First-principles data

r2SCAN+rVV10 predicts that I-site Te (next to 3 Cs, 1 In and 2 Rb) in Cs2RbInI4 [P2/m, No. 10] (on 1 of 16 sublattice sites) has a total spin moment per cell of 1 μB and a max. atomic spin moment ms of 0.251 μB. r2SCAN predicts that neutral antisite Ga on the As sublattice (site 7 of 8) in ordered Ga0.25Al0.75As [P3m1, No. 156] (64 atoms/cell) (remark: doubtful) has a total spin moment per cell of 0.208 μB and a max. atomic spin moment ms of 0.035 μB. HLE17 gives Al-site Ru in aluminium antimonide (AlSb) [F-43m, No. 216] (on 1 of 16 sublattice sites) a total spin moment per cell of 1 μB and a max. atomic spin moment ms of 0.815 μB. N12 predicts that Cs-site Sr in Cs2Li2HfSe4 [C222, No. 21] (on 1 of 8 sublattice sites) (remark: doubtful) has a total spin moment per cell of 0.008 μB and a max. atomic spin moment ms of 0.001 μB. r2SCAN gives Ni-site Zr in wolframite-type nickel(II) molybdate (on 1 of 4 sublattice sites) (remark: not the ground state) a total spin moment per cell of 4 μB and a max. atomic spin moment ms of 1.592 μB. r2SCAN+rVV10 gives S-site Cl in BSF [Amm2, No. 38] (on 1 of 8 sublattice sites) (remark: doubtful: the moment doesn't fit the electron count, so bands are partly filled on this k-mesh) a total spin moment per cell of 0.661 μB and a max. atomic spin moment ms of 0.051 μB. rev-vdW-DF2 gives a neutral S vacancy (site 10 of 10) in Hf2Zr2TiS10 [Cm, No. 8] (30 atoms/cell) (remark: doubtful: the moment doesn't fit the electron count, so bands are partly filled on this k-mesh) a total spin moment per cell of 1.201 μB and a max. atomic spin moment ms of 0.350 μB. r2SCAN predicts that Ca-site Sc in Ca2WO5 [C2, No. 5] (on 1 of 8 sublattice sites) (remark: doubtful) has a total spin moment per cell of 0.333 μB and a max. atomic spin moment ms of 0.079 μB. r2SCAN predicts that Al-site Hg in ScAlTa2O8 [P2/m, No. 10] (on 1 of 4 sublattice sites) has a total spin moment per cell of 1 μB and a max. atomic spin moment ms of 0.222 μB. PBEsol gives a neutral Zn vacancy (site 2 of 3) in HgZn5Te6 [P-4m2, No. 115] (24 atoms/cell) (remark: doubtful: the moment doesn't fit the electron count, so bands are partly filled on this k-mesh) a total spin moment per cell of 0.555 μB and a max. atomic spin moment ms of 0.066 μB. PBEsol predicts that W substituting for Ru (site 1 of 3) in Ru2Ge3 [P-4c2] (1 in 16) (remark: doubtful: the moment doesn't fit the electron count, so bands are partly filled on this k-mesh) has a total spin moment per cell of 1.654 μB and a max. atomic spin moment ms of 0.480 μB. PBEsol gives Ge substituting for In (next to 3 P and 1 Sb) in In4P2AsSb [P3m1] (1 in 16) (remark: doubtful: the moment doesn't fit the electron count, so bands are partly filled on this k-mesh) a total spin moment per cell of 0.563 μB and a max. atomic spin moment ms of 0.065 μB.